Simulation summary

According to r2SCAN+rVV10, NaLiTe [No. 187] has a formation enthalpy of -1.0 eV/atom.
At the r2SCAN level, KZn₂ReN₄ [No. 143] shows a formation enthalpy of -0.2 eV/atom.
According to r2SCAN, hexagonal Y2O2S [P-3m1] has a formation enthalpy of -3.5 eV/atom.
According to r2SCAN, Na₂TlGe₃Cl₉ [No. 158] has a formation enthalpy of -1.2 eV/atom.
At the r2SCAN+rVV10 level, ZrNF [R-3m] shows a formation enthalpy of -2.9 eV/atom.
At the r2SCAN level, Y₂RuIn [No. 123] shows a formation enthalpy of -0.5 eV/atom.
At the r2SCAN level, Pd₂ZnAl [No. 123] shows a formation enthalpy of -0.7 eV/atom.
At the r2SCAN level, BaPo₂ [No. 136] shows a formation enthalpy of -0.8 eV/atom.
According to rev-vdW-DF2, HgPSe2S [P-1] has a formation enthalpy of -0.1 eV/atom.
According to r2SCAN+rVV10, GaPO4 [I-4] has a formation enthalpy of -2.3 eV/atom. In experiments on GaPO4 (trigonal, P3121), the formation enthalpy is -1413 kJ/mol, or -2.441 eV/atom.
According to r2SCAN, Cs2RbAgTe2 [Cmcm] has a formation enthalpy of -1.0 eV/atom.
At the r2SCAN level, K₂TaSbO₆ [No. 195] shows a formation enthalpy of -2.3 eV/atom.
At the r2SCAN level, SrMgBi2 [I4/mmm] shows a formation enthalpy of -0.7 eV/atom.
At the PBEsol level, SrCdBiH [No. 166] shows a formation enthalpy of -0.4 eV/atom.
According to r2SCAN, KLiHg₂As₂ [No. 164] has a formation enthalpy of -0.4 eV/atom.
At the r2SCAN level, Li₁₀Sc₃TeBr₁₇ [No. 140] shows a formation enthalpy of -1.7 eV/atom.
According to r2SCAN+rVV10, Sn₃(BO₃)F₃ [No. 146] has a formation enthalpy of -2.1 eV/atom.
According to rev-vdW-DF2, KAsS₂ [No. 7] has a formation enthalpy of -0.7 eV/atom.
According to r2SCAN, RbClO₂ [No. 63] has a formation enthalpy of -0.8 eV/atom.
According to r2SCAN, SrHg3 [P63/mmc] has a formation enthalpy of -0.5 eV/atom.
According to r2SCAN, Hf₃Ir₅B₂ [No. 127] has a formation enthalpy of -0.9 eV/atom.
According to r2SCAN, MnZn₂As₂ [No. 164] has a formation enthalpy of -0.3 eV/atom.
According to r2SCAN, KPH₂ [No. 44] has a formation enthalpy of -0.3 eV/atom.
At the r2SCAN+rVV10 level, alpha-CsCl shows a formation enthalpy of -2.3 eV/atom. In the lab, it shows a formation enthalpy of -2.305 eV/atom (from solid metal and gaseous halogen).